Calculated properties

formula & case & functional & remark & s-projected atomic spin population (PAW sphere) [electrons] & np↑ − np↓ within the atomic PAW sphere [electrons] & net spin of d character in the atom's projector augmented-wave sphere [electrons] \\
\hline
InGaZnO4 (amorphous, low density, 4.75 g/cm³) & In atom (neighbours O at 2.11, 2.12, 2.14, 2.14 and 2.36 Å; nearest metal Ga at 3.03 Å; 5.39 Å from the defect) at an O vacancy holding one H (charge 0; as H on metal; the missing O was bonded to 1 In, 1 Ga and 1 Zn; nearest metals Zn at 1.7 Å, Ga at 1.9 Å, In at 2.8 Å, Ga at 3.2 Å and Zn at 3.7 Å) & HSE06 on r2SCAN geometries & a learned potential made the glass; it may ionize in a larger cell; this form is never the stable one in HSE06 & 0.013 & 0.006 & 0.001 \\